Computed values

the reaction C2H4* + O* → CH2CH* + OH* on Rh(111); rev-vdW-DF2; TS C···H distance (bond cleavage) 1.44 Å; H–O distance in the transition state, forming bond 1.27 Å; ν_imag of the transition state (magnitude, slab frozen) 1650 cm⁻¹; q_Bader(ads) at the TS -0.79 e; change in forward activation energy on including zero-point energy -0.21 eV
reaction Mo((CH3)3CN)2(N(CH3)2)2* → Mo(CH3C(CH2)(CH3)N)((CH3)3CN)(N(CH3)2)2* + H* on Mo(110) precovered with 9.1 H per nm², in-plane cell area 1.75 nm²; rev-vdW-DF2; TS C···H distance (bond cleavage) 1.56 Å; ν_imag of the transition state (magnitude, slab frozen) 1078 cm⁻¹; q_Bader(ads) at the TS -1.73 e; change in forward activation energy on including zero-point energy -0.16 eV
elementary step CH3NCH* → CH3NC* + H* on β-Mo2N(001) (Mo/N termination); rev-vdW-DF2; TS C···H distance (bond cleavage) 1.54 Å; ν_imag of the transition state (magnitude, slab frozen) 752 cm⁻¹; q_Bader(ads) at the TS -1.12 e; change in forward activation energy on including zero-point energy -0.12 eV
H atom transfer from adsorbed CH3C(CH2)N to the Si-terminated NiSi2(111) surface, leaving CH2C(CH2)N*; rev-vdW-DF2; TS C···H distance (bond cleavage) 1.71 Å; ν_imag of the transition state (magnitude, slab frozen) 822 cm⁻¹; q_Bader(ads) at the TS -1.92 e; change in forward activation energy on including zero-point energy -0.17 eV
the reaction HCHO* → HCO* + H* on Mo/Si-terminated tetragonal MoSi2(110); rev-vdW-DF2; TS C···H distance (bond cleavage) 1.76 Å; ν_imag of the transition state (magnitude, slab frozen) 779 cm⁻¹; q_Bader(ads) at the TS -1.79 e; change in forward activation energy on including zero-point energy -0.14 eV
cyclo[CCCH2CH2CCHCH2CH](ads) + O(ads) → cyclo[CCCH2CHCCHCH2CH](ads) + OH(ads) on Ir(111); rev-vdW-DF2 (remark: the barrier may be too low, as DFT didn't follow the whole path); TS C···H distance (bond cleavage) 1.54 Å; H–O distance in the transition state, forming bond 1.11 Å; ν_imag of the transition state (magnitude, slab frozen) 783 cm⁻¹; q_Bader(ads) at the TS -1.04 e; change in forward activation energy on including zero-point energy -0.18 eV
reaction Pt(MeCp)(CH3)3* → Pt(cyclo[C(CH2)CHCHCHCH])(CH3)3* + H* on Si-terminated PtSi(011) (axes b < a < c); rev-vdW-DF2; TS C···H distance (bond cleavage) 1.60 Å; ν_imag of the transition state (magnitude, slab frozen) 759 cm⁻¹; q_Bader(ads) at the TS -0.65 e; change in forward activation energy on including zero-point energy -0.18 eV
CH3C(C)C(C)CHCHCC* + O* -> CH2C(C)C(C)CHCHCC* + OH* on Ru (0001); rev-vdW-DF2; TS C···H distance (bond cleavage) 1.52 Å; H–O distance in the transition state, forming bond 1.14 Å; ν_imag of the transition state (magnitude, slab frozen) 920 cm⁻¹; q_Bader(ads) at the TS -2.17 e; change in forward activation energy on including zero-point energy -0.12 eV
CCHCHO* + O* -> CCHCO* + OH* on Co (0001); rev-vdW-DF2; TS C···H distance (bond cleavage) 1.46 Å; H–O distance in the transition state, forming bond 1.30 Å; ν_imag of the transition state (magnitude, slab frozen) 1589 cm⁻¹; q_Bader(ads) at the TS -1.78 e; change in forward activation energy on including zero-point energy -0.17 eV
CH3CH2OH* → CH3CHOH* + H* on Ni(111); rev-vdW-DF2; TS C···H distance (bond cleavage) 1.60 Å; ν_imag of the transition state (magnitude, slab frozen) 786 cm⁻¹; q_Bader(ads) at the TS -0.01 e; change in forward activation energy on including zero-point energy -0.19 eV
the reaction CH3NC(CH3)N* → CH3C(N)NCH2* + H* on Cu(111); rev-vdW-DF2; TS C···H distance (bond cleavage) 1.77 Å; ν_imag of the transition state (magnitude, slab frozen) 852 cm⁻¹; q_Bader(ads) at the TS -0.91 e; change in forward activation energy on including zero-point energy -0.20 eV
bond-breaking step that turns adsorbed CH3NH into adsorbed CH2NH plus hydrogen adatom on N/Ti-terminated TiN(100); rev-vdW-DF2; TS C···H distance (bond cleavage) 2.27 Å; ν_imag of the transition state (magnitude, slab frozen) 64 cm⁻¹; q_Bader(ads) at the TS -0.56 e; change in forward activation energy on including zero-point energy -0.11 eV
reaction EtCpH* → (EtCp)* + H* on Al/Co-terminated CoAl(110), EtCpH: 1-ethylcyclopentadiene; rev-vdW-DF2; TS C···H distance (bond cleavage) 1.48 Å; ν_imag of the transition state (magnitude, slab frozen) 843 cm⁻¹; q_Bader(ads) at the TS -0.72 e; change in forward activation energy on including zero-point energy -0.13 eV
the reaction CHC* → C2* + H* on Ni/Si-terminated NiSi(010) (axes b < a < c); rev-vdW-DF2 (remark: the surface itself rearranges); TS C···H distance (bond cleavage) 1.61 Å; ν_imag of the transition state (magnitude, slab frozen) 965 cm⁻¹; q_Bader(ads) at the TS -1.75 e; change in forward activation energy on including zero-point energy -0.14 eV
*CHCC → *CCC + *H on theta-CuAl2(001) (Al-terminated); rev-vdW-DF2; TS C···H distance (bond cleavage) 1.67 Å; ν_imag of the transition state (magnitude, slab frozen) 772 cm⁻¹; change in forward activation energy on including zero-point energy -0.20 eV
H atom transfer from adsorbed CHC to the Si-terminated TaSi2(10-12) surface, leaving C2*; rev-vdW-DF2; TS C···H distance (bond cleavage) 1.59 Å; ν_imag of the transition state (magnitude, slab frozen) 1080 cm⁻¹; q_Bader(ads) at the TS -2.51 e; change in forward activation energy on including zero-point energy -0.19 eV
H atom transfer from adsorbed CHCHCH to the Si-terminated C54-TiSi2(111) surface, leaving CHCHC*; rev-vdW-DF2; TS C···H distance (bond cleavage) 1.52 Å; ν_imag of the transition state (magnitude, slab frozen) 1010 cm⁻¹; q_Bader(ads) at the TS -2.33 e; change in forward activation energy on including zero-point energy -0.19 eV
H atom transfer from adsorbed CH3CH to the Si-terminated CoSi2(111) surface, leaving CH2CH*; rev-vdW-DF2; TS C···H distance (bond cleavage) 1.57 Å; ν_imag of the transition state (magnitude, slab frozen) 509 cm⁻¹; q_Bader(ads) at the TS -0.90 e; change in forward activation energy on including zero-point energy -0.13 eV
CH2OH* → CHOH* + H* on Pt(111); rev-vdW-DF2; TS C···H distance (bond cleavage) 1.44 Å; ν_imag of the transition state (magnitude, slab frozen) 767 cm⁻¹; q_Bader(ads) at the TS 0.17 e; change in forward activation energy on including zero-point energy -0.16 eV
bond-breaking step that turns adsorbed CH3CH2CH2CH3 into adsorbed CH3CH2CH2CH2 plus hydrogen adatom on Al/Ir-terminated IrAl(110); rev-vdW-DF2; TS C···H distance (bond cleavage) 1.53 Å; ν_imag of the transition state (magnitude, slab frozen) 759 cm⁻¹; q_Bader(ads) at the TS -0.04 e; change in forward activation energy on including zero-point energy -0.11 eV
elementary step CH2CH* + * → C2H2* + H* on tetragonal WSi2(112) with Si termination; rev-vdW-DF2; TS C···H distance (bond cleavage) 1.17 Å; ν_imag of the transition state (magnitude, slab frozen) 396 cm⁻¹; q_Bader(ads) at the TS -1.59 e; change in forward activation energy on including zero-point energy -0.07 eV
the reaction CHNH2* → CNH2* + H* on Si/Ti-terminated Ti5Si3(0001); rev-vdW-DF2 (remark: the program warned about an electronic state); TS C···H distance (bond cleavage) 1.41 Å; ν_imag of the transition state (magnitude, slab frozen) 481 cm⁻¹; q_Bader(ads) at the TS -1.29 e; change in forward activation energy on including zero-point energy -0.13 eV
reaction RuCp2* → Ru(cyclo[CCHCHCHCH])(Cp)* + H* on Al-terminated RuAl(100) precovered with 22.3 Ru per nm², in-plane cell area 1.61 nm²; rev-vdW-DF2 (remark: the barrier may be far too high, as the path may not begin at the reactant's lowest pose; the program warned about an electronic state; the search may have missed a lower arrangement of the layer); TS C···H distance (bond cleavage) 1.56 Å; ν_imag of the transition state (magnitude, slab frozen) 835 cm⁻¹; q_Bader(ads) at the TS -0.92 e; change in forward activation energy on including zero-point energy -0.15 eV